Simulation summary

Compound & Space group & Functional & Refractive index at long wavelengths & Electronic permittivity & Refractive index at 589 nm & Birefringence at long wavelengths & Birefringence at 589 nm & Abbe number \\
\hline
Mg(O₂)F₂ & C2/m & r2SCAN+rVV10 shifted to the HSE06 gap & 1.39 & 1.93 & 1.40 & 0.144 & 0.148 & 51 \\